- tetragonal Na$_2$MgZnAs$_2$ [P$\bar{4}$m2, tetragonal]: HSE12s atomic volume 21.9 Å³ per atom
- monoclinic MgY$_2$F$_8$ [C2/m, monoclinic], uniaxially strained by +3% along [010], zero transverse strain: revPBE0 computed lowest direct band-gap energy E$_{dir}$ 10.42 eV
- monoclinic Zn$_3$HfTi$_2$N$_6$ [C2/m, monoclinic]: DFT-HSE06 computed band-gap energy 1.80 eV
- monoclinic Zn$_2$CdHgS$_3$Se [Pm, monoclinic]: DFT-HSE06 shortest center-to-vertex distance in the Cd coordination polyhedron 2.548 angstrom, longest Cd bond length in the first coordination shell 2.568 angstrom
- rhombohedral CsScSe$_2$ [R$\bar{3}$m, rhombohedral]: DFT (LDA) computed band-gap energy 1.17 eV
- cubic Nb$_3$Fe [Fm$\bar{3}$m, cubic], at the lattice parameters of Nb$_3$Ru: AM05+SOC N(E) within ~0.2 eV of E$_F$ 0.762 states/eV per atom, maximum site-projected spin moment 0.009 Bohr magnetons
- K₂AgIrCl₆ [P-3m1, no. 164], uniaxial strain ε = +0.5% along [1-100]: DFT-HSE06 computed band-gap energy 3.48 eV
- hexagonal TaNi$_5$ [P$\bar{6}$2m, hexagonal], uniaxially strained by -4.5% along [0001], zero transverse strain: WC N(E) within ~0.2 eV of E$_F$ 0.706 states/eV per atom
- rhombohedral Al$_5$P$_3$Sb$_2$ [R3m, rhombohedral]: DFT-HSE06 computed lowest direct band-gap energy E$_{dir}$ 1.161 eV
- monoclinic CaPbTeBr$_2$ [P2/m, monoclinic]: LDA (VWN) computed band-gap energy 1.82 eV
- rhombohedral HfTa$_2$VC$_3$ [R3m, rhombohedral]: SevenNet-0 (machine-learned potential) polycrystalline shear modulus in the Voigt-Reuss-Hill approximation 86.92 GPa, VRH Young's modulus 231.7 GPa, second-order elastic constant C$_{11}$ 362.6 GPa, second-order elastic constant C$_{12}$ 181.7 GPa, second-order elastic constant C$_{13}$ 172.7 GPa, second-order elastic constant C$_{33}$ 307.7 GPa
- tetragonal Nb$_4$Mn [I4/m, tetragonal]: PET-MAD-S 1.6 (machine-learned potential) atomic volume 16.5 Å³ per atom
- orthorhombic CsRbS$_2$ [Imm2, orthorhombic]: DFT-HSE06 cell length a 5.129 angstrom, cell length b 7.187 angstrom, unit-cell edge length c 8.854 angstrom, density ρ 2.874 g/cm^3, average nearest-neighbour interatomic distance 2.763 angstrom
- trigonal NbMo$_2$Se$_2$Te$_4$ [P3m1, trigonal], biaxially strained by -4.5% in the (0001) plane, cell otherwise fixed: rVV10 (remark: without LO-TO splitting) highest-frequency Γ mode without LO–TO splitting 300 cm⁻¹
- trigonal SrAl$_2$C$_2$ [P$\bar{3}$m1, trigonal], biaxially strained by +0.5% in the (0001) plane: TASK computed band-gap energy 1.09 eV
- beta-Ge3N4 [P63/m], at 15 GPa: r2SCANh atomic volume 11.5 Å³ per atom
- tetragonal Ag$_3$In [I4/mmm, tetragonal]: r2SCAN+rVV10 N(E) within ~0.2 eV of E$_F$ 0.275 states/eV per atom, mean Fermi velocity ⟨v$_F$⟩ 13.50 10⁵ m/s, Drude ħω_p (rms average over x, y and z) 8.807 eV, intraband plasma energy for polarisation parallel to the basal plane 8.789 eV, Drude plasma energy ħω_p along the c axis 8.842 eV, ρ$_{0λ}$ averaged over transport directions 8.952 10⁻¹⁶ Ω m²
- monoclinic In$_3$Al$_2$GaN$_6$ [C2/m, monoclinic]: DFT-PBEsol computed band-gap energy 1.26 eV
- orthorhombic TaNb [Cmmm, orthorhombic]: DFT-r2SCAN bulk modulus 188 GPa
- trigonal CsZnInBr$_6$ [P312, trigonal]: DFT (LDA) (remark: doubtful: it includes the strain energy of another functional's geometry) formation energy per atom -1.30 eV atom⁻¹
- Sr2GeO4 [I4/mmm]: DFT-r2SCAN atomic volume 13.0 Å³ per atom
- WNb2C3 [Cm]: DFT-PBEsol formation energy per atom -0.21 eV atom⁻¹
- NaPS [P21/m]: DFT-HSE06 computed band-gap energy 1.06 eV
- cubic NaYOsH$_6$ [F$\bar{4}$3m, cubic], under an applied pressure of 8 GPa: DFT-PBEsol lowest zone-center optical phonon frequency (negative if imaginary) 187.1 cm⁻¹